{"formula": "SnGeSeTe", "sg": "R3m", "case": "+3% biaxial strain in the (0001) plane", "xc": "GGA-PBEsol", "energy relative to the unstrained cell [meV/atom]": 12.23, "mean in-plane stress, positive in tension [GPa]": 2.405}
{"formula": "BeZn₃Te₄", "sg": "I-42m, No. 121", "case": "under biaxial strain of -1% in the (001) plane", "xc": "WC", "energy relative to the unstrained cell [meV/atom]": 1.470, "mean in-plane stress, positive in tension [GPa]": -0.784}
{"formula": "HfCo₂Ga", "sg": "Fm-3m, No. 225", "case": "uniaxial [111] strain of -2%", "xc": "MACE-MPA-0 (machine-learned potential)", "energy relative to the unstrained cell [meV/atom]": 5.313, "uniaxial stress, positive in tension [GPa]": -6.486}
{"formula": "B₃P₂Sb", "sg": "P3m1, No. 156", "case": "under biaxial strain of +0.5% in the (0001) plane", "xc": "r²SCAN", "energy relative to the unstrained cell [meV/atom]": 0.717, "mean in-plane stress, positive in tension [GPa]": 1.779}
{"formula": "Be₅Pt", "sg": "F-43m, No. 216", "case": "under biaxial strain of -2.4% in the (001) plane", "xc": "MS0", "energy relative to the unstrained cell [meV/atom]": 15.62, "mean in-plane stress, positive in tension [GPa]": -12.45}
{"formula": "CuAl", "sg": "Pm-3m, No. 221", "case": "under biaxial strain of +0.8% in the (001) plane", "xc": "HSE", "remark": "doubtful", "energy relative to the unstrained cell [meV/atom]": 0.522}
{"formula": "InGa3P3As", "sg": "Amm2", "case": "+1% uniaxial strain along [001], other dimensions held", "xc": "r²SCAN", "energy relative to the unstrained cell [meV/atom]": 0.843, "uniaxial stress, positive in tension [GPa]": 1.212}
{"formula": "Ru2Ge3", "sg": "P-4c2", "case": "+3% biaxial strain in the (001) plane", "xc": "r²SCAN", "energy relative to the unstrained cell [meV/atom]": 27.43, "mean in-plane stress, positive in tension [GPa]": 9.211}
{"formula": "As₂OSeS", "sg": "P1, No. 1", "case": "(010) biaxial strain, ε∥ = -2.4%, ε⊥ = 0", "xc": "r2SCAN+D3(BJ)", "energy relative to the unstrained cell [meV/atom]": 4.251, "mean in-plane stress, positive in tension [GPa]": -1.410}
{"formula": "Ta5V", "sg": "Cmmm", "case": "+1.5% biaxial strain in the (010) plane", "xc": "SevenNet-l3i5 (machine-learned potential)", "energy relative to the unstrained cell [meV/atom]": 3.359, "mean in-plane stress, positive in tension [GPa]": 2.109}
{"formula": "Cu2HgBrCl2I", "sg": "P1", "case": "+1.6% biaxial strain in the (001) plane, other dimensions held", "xc": "r²SCAN", "energy relative to the unstrained cell [meV/atom]": 1.982, "mean in-plane stress, positive in tension [GPa]": 0.690}
{"formula": "Mg₃Pt₂Au", "sg": "P4/mmm, No. 123", "case": "under biaxial strain of +0.75% in the (110) plane", "xc": "PET-OMAD-S (machine-learned potential)", "energy relative to the unstrained cell [meV/atom]": 0.919, "mean in-plane stress, positive in tension [GPa]": 1.224}
{"formula": "CdIn₂GeSbAs₃", "sg": "Cm, No. 8", "case": "uniaxial [010] strain of +0.75%", "xc": "GGA-PBEsol", "energy relative to the unstrained cell [meV/atom]": 0.324, "uniaxial stress, positive in tension [GPa]": 0.492}
{"formula": "ScZn₂SbO₆", "sg": "R3, No. 146", "case": "+3.6% strain along the [0001] axis, no transverse cell relaxation", "xc": "DFT-LDA", "energy relative to the unstrained cell [meV/atom]": 11.16, "uniaxial stress, positive in tension [GPa]": 8.930}
{"formula": "Ag₂Ga₂S₃Te", "sg": "C2, No. 5", "case": "under biaxial strain of -1.5% in the (010) plane", "xc": "AM05", "energy relative to the unstrained cell [meV/atom]": 2.304, "mean in-plane stress, positive in tension [GPa]": -1.021}
{"formula": "SnPb₂O₄", "sg": "P1, No. 1", "case": "under biaxial strain of +4.5% in the (001) plane", "xc": "DFT-LDA", "energy relative to the unstrained cell [meV/atom]": 23.68, "mean in-plane stress, positive in tension [GPa]": 4.859}
{"formula": "GeBi₂Te₄", "sg": "R-3m, No. 166", "case": "uniaxial [1-100] strain of -2.4%", "xc": "rVV10", "energy relative to the unstrained cell [meV/atom]": 3.163, "uniaxial stress, positive in tension [GPa]": -1.232}
{"formula": "ordered WSe₁.₅Te₀.₅", "sg": "P3m1, No. 156", "case": "under biaxial strain of -3% in the (0001) plane", "xc": "r2SCAN+rVV10", "energy relative to the unstrained cell [meV/atom]": 28.56, "mean in-plane stress, positive in tension [GPa]": -7.350}
{"formula": "Hg₄CdSeTe₄", "sg": "R3m, No. 160", "case": "+3.6% shear deformation between [11-20] and [0001]", "xc": "r²SCAN", "energy relative to the unstrained cell [meV/atom]": 1.569, "shear stress [GPa]": 0.412}
{"formula": "Na₂LiRhCl₆", "sg": "R3, No. 146", "case": "uniaxial [0001] strain of +0.8%", "xc": "GGA-PBEsol", "energy relative to the unstrained cell [meV/atom]": 0.090, "uniaxial stress, positive in tension [GPa]": 0.152}
{"formula": "SrInClBr₂", "sg": "P2₁/m, No. 11", "case": "(001) biaxial strain, ε∥ = +2.4%, ε⊥ = 0", "xc": "GGA-PBEsol", "energy relative to the unstrained cell [meV/atom]": 3.904, "mean in-plane stress, positive in tension [GPa]": 0.763}
{"formula": "AuIn₃As₂Te₂", "sg": "P-4m2, No. 115", "case": "+6.75% shear deformation between [110] and [001]", "xc": "PET-OMat-S (machine-learned potential)", "energy relative to the unstrained cell [meV/atom]": 11.70, "shear stress [GPa]": 1.669}
{"formula": "TiSi3C4", "sg": "P3m1", "case": "+2.4% uniaxial strain along [1-100], other dimensions held", "xc": "PET-OMat-S (machine-learned potential)", "energy relative to the unstrained cell [meV/atom]": 7.850, "uniaxial stress, positive in tension [GPa]": 9.124}
{"formula": "hexagonal Al₄SiC₄", "case": "uniaxial [11-20] strain of +1.5%", "xc": "PET-OMat-S (machine-learned potential)", "energy relative to the unstrained cell [meV/atom]": 2.291, "uniaxial stress, positive in tension [GPa]": 4.271}